DFT results

formula  symmetry  theory  EFG Vzz (Cu) [×10²¹ V/m²]  η of the EFG at Cu  Cu NQCC (absolute value) [MHz]  highest ν_NQR(Cu) [MHz]
C₅H₄CuN₂O₄  P2₁/c  r2SCAN+rVV10  -16.0  0.07  85.4  42.7